- *SiF3I → *SiF2I + *F on Mo3Si(110) (Si-terminated): harmonic transition-state theory on r2SCAN+rVV10//rev-vdW-DF2 (remark: the same calculation in rev-vdW-DF2 missed its lab check on barriers; DFT didn't follow the whole path) log10(k1/s⁻¹), forward step, T = 200 °C 3.0, log10(k1/s⁻¹), forward step, T = 300 °C 4.6, log10(k1/s⁻¹), forward step, T = 400 °C 5.7, log10 kb (s⁻¹ per site, unit coverages) at 300 °C -2.4, log10 of the reactive uptake coefficient per gas-surface collision at T = 300 °C -7.3
- amorphous Si3N4 with 4.3 NH2 and 4.3 NH per nm², reaction N-H* + BCl3 → N-BCl2* + HCl, 1.16 nm² cell: ωB97M-V//r2SCAN+rVV10 (remark: not checked against measurements; its edge-sharing tetrahedra may be unusually reactive; one patch of a glass that a learned potential made; the adsorbed by-product has given its proton to another atom; the slab has a lower form) ΔE_rxn (separated reactants → adsorbed products) -1.45 eV, product desorption energy 0.77 eV
- Al in Fm-3m, In on Al's site at the top of the slip by 1/6[11-2] on (111): r2SCAN meta-GGA nearest-neighbour distance of In at the site closest to the fault plane 2.861 Å, dNN(In) far from the fault 2.889 Å, ΔV_rel at a site remote from the fault plane 9.6 Å³
- nitrogen-on-oxygen substitutional defect in InGaZnO4 (amorphous, low density, 5.53 g/cm³), O site coordinated by one Zn (1.82 Å), one Ga (1.90 Å) and two In (2.21, 2.49 Å) in the pristine host: r2SCAN meta-GGA (remark: a learned potential made the glass; not checked against measurements, and a related check on crystals missed; one site in one model) (1+/1-) charge transition level above the VBM 0.02 eV
- Ir(111) slab with a p(2×2) array of O adatoms in threefold fcc positions (¼ monolayer), surface Ir atom (bonded to 9 Ir, and to Ta of the adsorbate; 1.2 Å below the adsorbate-free surface's top heavy atom) beside reacted TaCl5 (split into Cl4Ta (on Ir and O) and Cl (on Ir)), adsorbed at a surface density of 0.98 × 10¹⁴ per cm²: RPBE ΔSCF on r2SCAN+rVV10 geometries (remark: its lab check passed, but had no case like this; other products may be lower) Ir 4f7/2 XPS peak position on a Fermi-referenced binding-energy scale calibrated with one measured line 60.49 eV, XPS chemical shift of Ir 4f7/2 from the substrate component -0.32 eV
- amorphous indium gallium zinc oxide with an atomic ratio of In:Ga:Zn = 2:1:1, In atom (bonded to 5 O; to 6 O without the defect; 3.33 Å from the defect) at an O vacancy holding one H (charge +1; as H on metal; the missing O was bonded to 3 In and 1 Ga; nearest metals In at 2.0 Å, Ga at 2.0 Å, In at 2.7 Å, In at 3.3 Å and Ga at 3.6 Å): LAK on r2SCAN geometries (remark: such values missed their lab check, which had only other elements; a learned potential made the glass) ¹¹⁵In quadrupolar coupling constant C_Q -310 MHz
- Y(MeCp)3 adsorbed on hydroxylated α-Al2O3(0001), with 15.3 bridging OH per nm², coverage 0.73 per nm², intact: ωB97M-V//r2SCAN+rVV10 (remark: not checked against measurements) adsorption energy (negative if bound) -1.06 eV
- 2H-MoS2 in P63/mmc, interstitial Pt: r2SCAN+rVV10 Pt–S nearest-neighbour bond length for charge 0 2.18 Å